Q: What does r²SCAN+rVV10 give for a bilayer of GaSe-type Ga2SSe (Se-Ga-Ga-S from the bottom) on PtSe2 with its upper layer shifted 1/6 of the cell's long diagonal from AbC CaaC stacking (planes lettered upward from the bottom, anions in caps, common lattice by strain, AbC AbbA at slide fraction 1/3) (remark: not checked against measurements)?
A: The energy relative to AbC AbbA stacking is 42.42 meV per unit cell, the d_int (distance between the layers' facing atomic planes) is 3.607 angstrom and the potential step (top vacuum minus bottom vacuum) is -114.6 mV.

Q: What does r²SCAN+rVV10 give for a parallel bilayer of GaSe-type AlSe on ZrS2 with its upper layer shifted 7/12 of the cell's long diagonal from AbC CaaC stacking (planes lettered upward from the bottom, anions in caps, common lattice by strain, AbC AbbA at slide fraction 1/3) (remark: not checked against measurements)?
A: The energy relative to AbC AbbA stacking is 15.86 meV per unit cell, the d_int (distance between the layers' facing atomic planes) is 3.279 angstrom and the potential step (top vacuum minus bottom vacuum) is 79.3 mV.

Task: estimate the HSE06-D3(BJ) on r²SCAN+rVV10 geometries result for a bilayer of GaSe-type GaInS2 (S-Ga-In-S from the bottom) on SnSe2 midway between AbC AbbA and AbC BccB stacking (site order bottom to top, uppercase = anion, coherently strained layers) (remark: not checked against measurements; sensitive to the layer spacing, which this method didn't relax).
Answer: energy relative to AbC AbbA stacking 26.64 meV per unit cell

Task: estimate the r²SCAN+rVV10 result for a bilayer of GaSe-type Ga2SSe (Se-Ga-Ga-S from the bottom) on ZrS2 midway between AbC AbbA and AbC BccB stacking (site order bottom to top, uppercase = anion, coherently strained layers) (remark: not checked against measurements).
Answer: energy relative to AbC AbbA stacking 18.48 meV per unit cell, d_int (distance between the layers' facing atomic planes) 3.268 angstrom and potential step (top vacuum minus bottom vacuum) -134.1 mV